DFT results

interstitial C at the asymmetric 52.2° grain boundary (3 -4 0)/(2 -11 10) (Σ75) in fcc Ir, site ranked 82 of 160 from the most stable by a learned potential, 0.9 solute atoms per nm²; DFT (PBEsol) (remark: not checked against measurements); energy change on moving the solute from its most stable site in bulk Ir to this site (negative if bound) -0.66 eV